r2SCAN+rVV10 run on Ti2TeSe3 (Pm) finished: formation enthalpy = -1.2 eV per atom
r²SCAN run on NaRhZrO4 (Imma) finished: formation enthalpy = -2.3 eV per atom
r²SCAN run on Ca₀.₇₅Sr₀.₂₅WO₄ (No. 88), disordered solid solution finished: formation enthalpy = -2.9 eV per atom
r²SCAN run on Mn₀.₀₆₂In₀.₉₃₈N (No. 186), disordered solid solution finished: formation enthalpy = -0.1 eV per atom
r2SCAN+rVV10 run on ZnSi₀.₃₇₅Sn₀.₆₂₅As₂ (No. 122), disordered solid solution finished: formation enthalpy = -0.2 eV per atom
r²SCAN run on BeTe0.108Se0.892 (F-43m), random alloy finished: formation enthalpy = -0.9 eV per atom
r²SCAN run on NdP (Fm-3m) finished: formation enthalpy = -1.8 eV per atom
r²SCAN run on Bi₂O₂Te₀.₇₅Se₀.₂₅ (No. 139), disordered solid solution finished: formation enthalpy = -1.0 eV per atom
r²SCAN run on ScGa₀.₂₆₇Ge₀.₇₃₃ (No. 63), disordered solid solution finished: formation enthalpy = -0.9 eV per atom
r²SCAN run on Rh3Bi2Se2 (C2/m) finished: formation enthalpy = -0.4 eV per atom
r2SCAN+rVV10 run on SrCaCuAl (No. 160) finished: formation enthalpy = -0.1 eV per atom
r²SCAN run on Ni₀.₂₆₇Ta₀.₇₃₃B (No. 63), disordered solid solution finished: formation enthalpy = -0.6 eV per atom
r²SCAN run on Al3.75Ni0.25C3 (R-3m), random alloy finished: formation enthalpy = -0.1 eV per atom
r²SCAN run on Ag₀.₂₅₄Pd₀.₇₄₆ (No. 225), disordered solid solution finished: formation enthalpy = 0.0 eV per atom
r2SCAN+rVV10 run on LiAu₂Br₅ (No. 1) finished: formation enthalpy = -0.5 eV per atom
r2SCAN+rVV10 run on Nb₂Te (No. 129) finished: formation enthalpy = -0.3 eV per atom